Q: What does SevenNet-l3i5 (machine-learned potential) give for Hg replacing Tl (HgTl) (site 1 of 4) in Tl$_4$SiS$_4$ (Cc, No. 9) (1 out of 16)?
A: The ΔE$_{sub}$ is 0.90 eV.

Q: What does SevenNet-l3i5 (machine-learned potential) give for F replacing Cl (FCl) in YK$_3$Cl$_6$ (R$\bar{3}$, No. 148) (1 out of 18)?
A: The ΔE$_{sub}$ is -1.98 eV.

Q: What does MS0 give for Mg replacing Tl (MgTl) (site 1 of 2) in Tl$_2$ScRbI$_6$ (R3, No. 146) (1 out of 6) (remark: doubtful: it includes the strain energy of another functional's geometry)?
A: The ΔE$_{sub}$ is 0.26 eV.

Task: estimate the PET-OMat-S+D3(BJ) (machine-learned potential) result for Be replacing Mg (BeMg) in HgCd$_2$MgS$_4$ (I$\bar{4}$2m, No. 121) (1 out of 4).
Answer: ΔE$_{sub}$ 1.03 eV

Q: What does SevenNet-0 (machine-learned potential) give for I substituting for Te in HfTeH2 (R3m) (1 in 16)?
A: The ΔE$_{sub}$ is 0.17 eV.

Q: What does LDA give for Ga replacing Ge (GaGe) in Ir$_7$Sc$_4$Ge$_6$ (Im$\bar{3}$m, No. 229) (1 out of 12) (remark: doubtful: it includes the strain energy of another functional's geometry)?
A: The ΔE$_{sub}$ is 0.25 eV.

Q: What does r2SCAN+SOC give for S replacing Sb (SSb) in AlIn$_3$As$_3$Sb (Pmm2, No. 25) (1 out of 4) (remark: doubtful: it includes the strain energy of another functional's geometry)?
A: The ΔE$_{sub}$ is -0.30 eV.

Task: estimate the mBEEF result for Hf replacing Ti (HfTi) in Ti$_2$SiAs$_3$ (P$\bar{4}$m2, No. 115) (1 out of 8) (remark: doubtful: it includes the strain energy of another functional's geometry).
Answer: ΔE$_{sub}$ -0.16 eV

Task: estimate the MS1 result for Sn replacing Sb (SnSb) (site 2 of 5) in BiSb$_5$S$_2$Te$_7$ (P1, No. 1) (1 out of 10) (remark: doubtful: it includes the strain energy of another functional's geometry).
Answer: ΔE$_{sub}$ -0.08 eV

Q: What does r²SCAN give for Mn replacing Si (MnSi) (site 2 of 3) in Nb$_5$Si$_3$ (Fmmm, No. 69) (1 out of 12)?
A: The ΔE$_{sub}$ is 2.60 eV.

Q: What does SevenNet-l3i5 (machine-learned potential) give for Ag replacing Au (AgAu) in Ga$_3$AuCa$_4$ (Pmm2, No. 25) (1 out of 4) (remark: doubtful: it relaxed to a cell whose proportions differ from the given one's by over 8%)?
A: The ΔE$_{sub}$ is 1.14 eV.

Task: estimate the GGA-PBEsol result for Nb substituting for Si in CsCl-type RuSi (Pm-3m) (1 in 16) (remark: doubtful).
Answer: ΔE$_{sub}$ 1.38 eV

Task: estimate the r²SCAN result for Mn replacing Al (Mn$_\text{Al}$) (site 2 of 2) in D022 Al$_3$V (I4/mmm, No. 139) (1 out of 27).
Answer: ΔE$_{sub}$ 0.51 eV

Q: What does GGA-PBEsol give for Mo replacing Ta (MoTa) (next to 3 Ge, 5 Si, 2 Ta and 2 Ti) in Ti$_6$Ta$_2$Si$_5$Ge$_3$ (Pm, No. 6) (1 out of 4)?
A: The ΔE$_{sub}$ is 0.34 eV.

Q: What does r²SCAN give for Ta replacing Gd (TaGd) (site 1 of 3) in B-type Gd$_2$O$_3$ (1 out of 12) (remark: doubtful: it includes the strain energy of another functional's geometry)?
A: The ΔE$_{sub}$ is 5.05 eV.

Task: estimate the PET-OMAD-S (machine-learned potential) result for Hf replacing Sr (HfSr) (9-fold site) in InIr$_2$Sr$_2$Si (P4mm, No. 99) (1 out of 8).
Answer: ΔE$_{sub}$ 0.42 eV